DFT results

At the vdW-DF3-opt2 level, As₂SeS₂ (Cmc2₁, #36) shows a net moment of 0.00 μB per atom.
At the PBEsol+DMFT at 600 K with a fixed double counting level, AlMnB (Cmcm, #63) (double counting: fixed, kelvin: 600) shows a magnetic ions' share of the states at the poorer edge of the gap by DMFT, taken as 0 if there is no gap or a wide band sets it of 0.0 % and a mean lasting moment of the Mn atoms by DMFT of 1.1 μB.
According to r2SCAN, TcCoF₆ (R3̄, #148) has a calculated least direct gap of 1.91 eV.
At the r2SCAN level, ZnLu₂SrO₅ (Immm, #71) shows an energy of formation of -3.09 eV per atom.
At the r2SCAN level, MoMg₄O₃N₂ (P6₃/mmc, #194) shows a volume of 9.4 Å³ per atom.
According to HSE06, Sr2Be2SbAs3 (Cm) has a calculated band gap of 0.22 eV.
At the r2SCAN level, skutterudite Fe₄LaAs₁₂ shows a largest atomic moment of 0.37 μB, a magnetisation of 0.04 T, a size of the spin polarisation at Fermi level of 97 % and a lead of parallel spins over the best other order of 4 meV per magnetic atom. When it is measured, the saturation moment per atom is 0.00353 μB (filled skutterudite).
At the r2SCAN level, Ac4BiO4Br (C2/m) shows a volume of 24.9 Å³ per atom.
At the r2SCAN level, MnInCrS4 (Imma) shows a net moment of 0.00 μB per atom.
At the r2SCAN+rVV10 level, LiV2F7 (C2/c) (remark: the magnetic order is undecided) shows a net moment of 0.00 μB per atom.
According to rev-vdW-DF2, defect chalcopyrite In₂ZnTe₄ has a net moment of 0.00 μB per atom.
According to r2SCAN+rVV10, TlFr₄IBr₄ (R3m, #160) has a volume of 40.5 Å³ per atom.